formula; system; theory; shortest bond length Al-Ru [Å]; longest bond length Al-Ru [Å]; shortest bond length Al-Al [Å]; longest bond length Al-Al [Å]; bond length Al-F (to the adsorbate) [Å]
RuAl(110) (clean surface); "surface Al atom (bonded to 6 Ru and 4 Al, and to F of the adsorbate; level with the adsorbate-free surface's top heavy atom) beside intact adsorbed BF3, coverage 1.00 per nm²"; r2SCAN+rVV10; 2.57; 2.62; 2.98; 3.00; 2.10